| Compound | Space group | Case | Method | Remark | Result | measured |
|---|---|---|---|---|---|---|
| Al3 Cu1 Ni2 | Pm | - | MACE-MPA-0 (machine-learned potential) | - | bulk modulus 129 GPa | - |
| ThBiTe | P4/nmm | - | PET-OMat-S (machine-learned potential) | - | elastic constant C44 24.82 GPa; Poisson's ratio (Hill average) 0.316; longitudinal speed of sound in a polycrystal 3.196 km/s; transverse speed of sound in a polycrystal 1.658 km/s; elastic Debye temperature 174.9 K | - |
| Fe2 Pd1 Pt1 | I4/mmm | - | DFT-PBEsol | - | density of states within about 0.2 eV of the Fermi level 0.638 states/eV per atom; mean Fermi velocity 4.433 10⁵ m/s; spin polarisation near the Fermi level -44.55 %; largest spin moment on one atom 2.872 μB | - |
| Ga5 In1 N6 | Cm | +2% uniaxial deformation along [100] | DFT-PBEsol | - | volume 12.1 Å³/atom | - |
| Ga1 Te1 | - | isolated sheet, both in-plane lattice constants changed by +1% | PBE0@PBE | - | ionization potential 5.69 eV | - |
| As2 B3 P1 | Imm2 | (100) in-plane biaxial strain of +0.8% | HSE06@PBE | - | computed smallest direct gap 2.597 eV | - |
| Bi1 Sb1 Te3 | - | isolated sheet, both in-plane lattice constants changed by +1.5% | DFT-PBEsol | without LO-TO splitting | highest zone-center phonon 164 cm-1 | - |
| ordered PbZr₀.₅Ti₀.₅O₃ | P4mm | (100) in-plane biaxial strain of -3% | GW (G₀W₀@PBE) | - | computed smallest direct gap 3.418 eV | - |
| Ce2 O6 Zr1 | P-3m1 | (0001) in-plane biaxial strain of -0.8% | CHGNet 0.3.0+D3(BJ) (machine-learned potential) | - | energy relative to the unstrained cell 1.215 meV/atom; mean in-plane stress, positive in tension -1.986 GPa | - |
| nevskite (BiSe) | P-3m1 | +0.5% biaxial strain in the (0001) plane | r2SCAN+D3(BJ) | - | energy relative to the unstrained cell 0.357 meV/atom; mean in-plane stress, positive in tension 0.395 GPa | - |
| ordered Mg₀.₇₅Hg₀.₂₅O | P2/m | - | SevenNet-0 (machine-learned potential) | without LO-TO splitting | highest zone-center phonon 568 cm-1 | - |
| Cl1 Rb1 | Pm-3m | - | GW (G₀W₀@PBE) | - | computed smallest direct gap 7.618 eV | Cl1 Rb1 (NaCl type, Fm-3m): band gap = 8.2 eV |